Be1 Te2 Zn1 [P-4m2] (gap: HSE06, wavelength: 589, thickness: 500) was studied in r²SCAN with spin-orbit coupling, by independent particles and with the shift to HSE06's gap, where its polarization anisotropy of the absorption onset with spin-orbit coupling equals 0.36 eV, its α at 589 nm with spin–orbit interaction equals 0 per μm, its maximum theoretical photovoltaic efficiency of a 500 nm thick absorber layer including spin-orbit coupling equals 5.7 % and its IPA optical dielectric constant including spin-orbit interaction equals 7.21.